pre-reactive complex for the protonolysis reaction GaF$_3$ + PH$_3$ → Ga(PH$_2$)F$_2$ + HF in the gas phase, singlet; ωB97M-V//ωB97X-D3(BJ) (remark: not checked against measurements); 298 K enthalpy referenced to the isolated reactants: -83.8 kJ/mol